Simulation summary

| Compound | System | Theory | Remark | Size of the quadrupole coupling C_Q of ¹⁷O (mean over 32 sites) [MHz] | Size of the quadrupole coupling C_Q of ¹⁷O (lowest of 32 sites) [MHz] | Size of the quadrupole coupling C_Q of ¹⁷O (highest of 32 sites) [MHz] | Scatter (1σ) of the size of the quadrupole coupling C_Q of ¹⁷O (over 32 sites) [MHz] | Size of the quadrupole coupling C_Q of ¹⁷O (mean over the 4 sites where it's bonded to 1 Ga and 1 Zn) [MHz] | Size of the quadrupole coupling C_Q of ¹⁷O (mean over the 4 sites where it's bonded to 2 In) [MHz] |
|---|---|---|---|---|---|---|---|---|---|
| a-InGaZnO$_{4}$ at a low density of 4.75 g/cm³ | hydroxyl's O at interstitial H (charge +1) | r2SCAN meta-GGA | such values missed their lab check; a learned potential made the glass; some sites aren't minima in HSE06; some sites include a lasting rearrangement of the glass | 5.88 | 3.62 | 7.84 | 1.09 | 6.51 | 6.73 |